With DFT-r2SCAN, we obtain for BaCF (C2/m) (-1.2% biaxial strain in the (001) plane) a lattice parameter along the a axis of 7.622 angstrom, a lattice constant b of 4.330 angstrom, a c of 7.753 angstrom, a density of 4.384 g/cm^3, an average nearest-neighbour interatomic distance of 2.196 angstrom and a shortest Ba–neighbor distance in the first coordination shell of 2.667 angstrom.